Fm-3m CeO2(111) on Pmn21 Cu2CdSiSe4(010) by r²SCAN+rVV10 → ideal work of separation 0.75 J/m2, shortest distance across the interface 1.94 Å, interface dipole Δ -0.47 eV
I4/mcm W5Si3(110) on C2/m TaSb2(10-1) by r²SCAN+rVV10 → ideal work of separation 2.03 J/m2, shortest distance across the interface 2.50 Å, contact potential across the interface -0.25 eV
cubic ScPt(110)/cubic MgAg(110) interface by r²SCAN+rVV10 → ideal work of separation 2.45 J/m2, shortest distance across the interface 2.81 Å, contact potential across the interface -0.42 eV
P-3m1 SrMg2As2(0001) on P-3m1 Ge2Sb2Te5(0001) by r²SCAN+rVV10 → ideal work of separation 0.48 J/m2, shortest distance across the interface 2.98 Å, interface dipole Δ -0.53 eV
Imm2 Cu2SnTe3(010) on Fddd TiSi2(010) by r²SCAN+rVV10 → ideal work of separation 1.54 J/m2, shortest distance across the interface 2.25 Å, contact potential across the interface 0.06 eV
monoclinic HfO₂(10-1)/trigonal CaMg₂As₂(10-11) interface by r²SCAN+rVV10 → ideal work of separation 1.34 J/m2, shortest distance across the interface 1.89 Å, interface dipole Δ 0.47 eV
orthorhombic SnS(100)/tetragonal PbTiO₃(210) interface by r²SCAN+rVV10 → ideal work of separation 0.64 J/m2, shortest distance across the interface 2.65 Å, interface dipole Δ -0.34 eV
tetragonal Sr₂ZnN₂(001)/rhombohedral SmSI(0001) interface by r²SCAN+rVV10 → ideal work of separation 0.40 J/m2, shortest distance across the interface 3.38 Å, interface dipole Δ -1.99 eV
R-3m B6O(01-12) on Pna21 MgSiN2(010) by r²SCAN+rVV10 → ideal work of separation 4.14 J/m2, shortest distance across the interface 1.53 Å, interface dipole Δ 1.54 eV
cubic NaCl(100)/orthorhombic OsP₂(010) interface by r²SCAN+rVV10 → ideal work of separation 0.28 J/m2, shortest distance across the interface 2.77 Å, interface dipole Δ -1.26 eV
hexagonal CaTa₄O₁₁(10-12)/tetragonal Ba₂CaWO₆(112) interface by r²SCAN+rVV10 → ideal work of separation 1.76 J/m2, shortest distance across the interface 1.86 Å, interface dipole Δ 1.46 eV
orthorhombic Bi₂SiO₅(100)/trigonal Si₃N₄(10-10) interface by r²SCAN+rVV10 → ideal work of separation 3.68 J/m2, shortest distance across the interface 1.62 Å, interface dipole Δ -1.45 eV
TiN(001) on CoSi(110) by r²SCAN+rVV10 → ideal work of separation 1.62 J/m2, work of adhesion W_ad (at most 2γ_metal) 1.62 J/m2, Young's contact angle 95 °, interfacial distance 1.79 Å
monoclinic Nb₂O₅(100)/orthorhombic GeF₂(100) interface by r²SCAN+rVV10 → ideal work of separation 0.44 J/m2, shortest distance across the interface 1.92 Å, interface dipole Δ -0.64 eV
rhombohedral Zr₃O(0001)/monoclinic Ta₂O₅(100) interface by r²SCAN+rVV10 (remark: this method failed a lab check: work of separation) → ideal work of separation 3.10 J/m2
P21/m MoTe2(001) on F-43m AlP(110) by r²SCAN+rVV10 (remark: this method failed a lab check: work of separation) → ideal work of separation 0.25 J/m2
Fm-3m Pt(111) on Pnma SnSe(100) by r²SCAN+rVV10 (remark: this method failed a lab check: work of separation) → ideal work of separation 1.58 J/m2
Sb(0001) on AlF₃(11−20) by r²SCAN+rVV10 (remark: this method failed a lab check: a work of adhesion's change between two substrates) → ideal work of separation 0.21 J/m2, work of adhesion W_ad (at most 2γ_metal) 0.21 J/m2, Young's contact angle 107 °
cubic TiPtGe(100)/orthorhombic Ba₃P₄(110) interface by r²SCAN+rVV10 → ideal work of separation 1.49 J/m2, shortest distance across the interface 2.34 Å
Pt(111) on Mo₂N(101) by r²SCAN+rVV10 (remark: this method failed its lab check) → ideal work of separation 3.68 J/m2, work of adhesion W_ad (at most 2γ_metal) 3.68 J/m2, Young's contact angle 41 °
Pm-3m MgAu(110) on P42/mnm RuO2(110) by r²SCAN+rVV10 → ideal work of separation 2.41 J/m2, shortest distance across the interface 1.99 Å, contact potential across the interface -1.23 eV
trigonal TiS₂(0001)/tetragonal MgF₂(110) interface by r²SCAN+rVV10 → ideal work of separation 0.25 J/m2, shortest distance across the interface 2.98 Å, interface dipole Δ -0.05 eV
TiO₂(112) (I4₁/amd)/tetragonal BaO₂(001) interface by r²SCAN+rVV10 → ideal work of separation 0.61 J/m2, shortest distance across the interface 2.75 Å, interface dipole Δ 0.76 eV
monoclinic Pt₃Si(110)/cubic BaO(100) interface by r²SCAN+rVV10 (remark: this method failed a lab check: work of separation) → ideal work of separation 1.34 J/m2